zeta-Nb2O5, point defect Y_Nb, 1 in 8
functional: MS-B86bl
remark: doubtful: it includes the strain energy of another functional's geometry
substitution energy: 2.55 eV

ZrMoZn4 (space group F-43m)
functional: BEEF-vdW
remark: doubtful: the average over energy may be far from the value at the Fermi level itself, and can even change the other way
density of states within about 0.4 eV of the Fermi level: 0.692 states/eV per atom

monoclinic BaAu3TlIn2 (space group Pm)
functional: TM
density of states within about 0.4 eV of the Fermi level: 0.398 states/eV per atom

monoclinic Nb2CoSi2 (space group C2/m), (010) surface, 7.3 Å film
functional: SG4
remark: doubtful: it includes the strain energy of another functional's geometry
surface energy: 3.09 J/m²

Pt5Ni (space group Cmmm)
functional: SevenNet-0 (machine-learned potential)
volume: 15.0 Å³ per atom

tetragonal Sc12ZnIn3 (space group P4/mmm), point defect Mg_In (site 2 of 2), 1 in 6
functional: r²SCAN
density of states within about 0.4 eV of the Fermi level: 1.370 states/eV per atom

orthorhombic MgGaAlO4 (space group Imma)
functional: DFT-LDA
formation energy: -2.82 eV per atom

CaSn2Te3, (001) film, about 13 Å thick ({110} on the underlying cubic axes)
functional: optB88-vdW
ionization potential: 4.90 eV

FePt2Au, (11-20)-cut slab, about 8 Å thick, with Li for the outermost Au
functional: DFT-LDA
work function: 4.44 eV

orthorhombic CuGeO3, point defect P_O (3-fold site), 1 in 24
functional: rVV10
remark: not the ground state
largest spin moment on one atom: 0.625 μB

orthorhombic CrF5 (space group Pbcm), point defect Cl_F (site 3 of 4), 1 in 20
functional: r2SCAN+rVV10
net spin moment of the cell: 4 μB
largest spin moment on one atom: 1.007 μB

orthorhombic Ru3AuAl4 (space group Pmmm)
functional: r2SCAN-L
density of states within about 0.4 eV of the Fermi level: 0.261 states/eV per atom

D024 ZrPt3 (space group P6_3/mmc), (0001) surface, 16.2 Å film
functional: r2SCAN+D3(BJ)+SOC
remark: doubtful: it includes the strain energy of another functional's geometry
surface energy: 2.52 J/m²

monoclinic ordered Cd0.6Zn0.4S0.6Te0.4 (space group Cm), (010) surface, 8.3 Å film
functional: GGA-PBEsol
ionization potential: 5.67 eV

HfZrSn (space group P4/nmm), Pb substituting for Sn, 1 in 8
functional: r2SCAN-L
density of states within about 0.4 eV of the Fermi level: 0.804 states/eV per atom

rhombohedral Zn2BiSbO6 (space group R-3), point defect V_Zn⁰, 40-atom cell, from the pure elements
functional: DFT-LDA
remark: doubtful: it includes the strain energy of another functional's geometry
formation energy: 4.70 eV

Ta3Mo3S5NSe6, two-dimensional crystal, middle pair
functional: SevenNet-l3i5 (machine-learned potential)
remark: doubtful: the cells may differ in a second way, such as a distortion that only some of them made, so their differences needn't come from the stated change
interaction energy of the pair (negative for attraction): -0.531 eV

L12 Pt3Pb (space group Pm-3m)
functional: BEEF-vdW
Poisson's ratio (Hill average): 0.369
longitudinal speed of sound in a polycrystal: 3.366 km/s
transverse speed of sound in a polycrystal: 1.531 km/s
elastic Debye temperature: 195.9 K

orthorhombic Ca2Ga2O5 (space group Ima2), point defect Cd_Ga (4-fold site), 25% Cd
functional: TASK
remark: doubtful
net spin moment of the cell: 1 μB

tetragonal In5AlP4As2 (space group P-4m2), point defect Sn_In (next to 4 As), 1 in 20
functional: GGA-PBEsol
calculated widest gap near the Fermi level: 0.365 eV
calculated gap between filled and empty levels: 0.000 eV

monoclinic CsIn5S8 (space group C2/m), point defect V_S⁰ (site 2 of 4), 28-atom cell
functional: r²SCAN
mean outward shift of the defect site's first shell of neighbours: -0.050 Å
largest shift of a host atom: 0.914 Å

trigonal ordered Sr0.75Ca0.25Al2 (space group P3m1), point defect V_Al⁰ (site 1 of 4), 36-atom cell
functional: BEEF-vdW
density of states within about 0.4 eV of the Fermi level: 0.495 states/eV per atom

cubic CdO (space group Fm-3m), point defect Ni_Cd, 1 in 16
functional: r²SCAN
spin polarisation near the Fermi level: -3.55 %
net spin moment of the cell: 2.006 μB
largest spin moment on one atom: 1.678 μB

MgCu2 (space group P63/mmc), (10-10) surface, 8.5 Å film
functional: EAM (force field)
surface energy: 0.95 J/m²

tetragonal Ru4FeGa5 (space group P4/mmm), (110) surface, 8.4 Å film
functional: N12
remark: doubtful: it includes the strain energy of another functional's geometry
surface energy: 1.86 J/m²

orthorhombic TiNbSi4 (space group F222)
functional: PET-OMat-S (machine-learned potential)
volume: 14.5 Å³ per atom

monoclinic Zr3Ni2Si4 (space group C2/m)
functional: GGA-PBEsol
lowest optical phonon at the zone centre (negative if imaginary): 106.1 cm⁻¹

orthorhombic Ca2GeP2 (space group Cmc2_1), point defect P_Ge⁰, 30-atom cell, from the pure elements
functional: GGA-PBEsol
formation energy: 0.45 eV

monoclinic LaSbP2 (space group Cm), (010) surface, 4.0 Å film
functional: HSE
remark: doubtful: the cells may differ in a second way, such as a distortion that only some of them made, so their differences needn't come from the stated change
calculated band gap: 0.98 eV

rhombohedral Fe3Ge2 (space group R-3m), (10-11) surface, 8.3 Å film
functional: GGA-PBEsol
surface energy: 1.71 J/m²

monoclinic K2CaBr4 (space group C2/m), (100) surface, 6.1 Å film
functional: r2SCAN+D3(BJ)-ATM
surface energy: 0.24 J/m²

Cu4Al (space group P21/m), (001) surface, 12.7 Å film
functional: r²SCAN
density of states within about 0.2 eV of the Fermi level: 0.364 states/eV per atom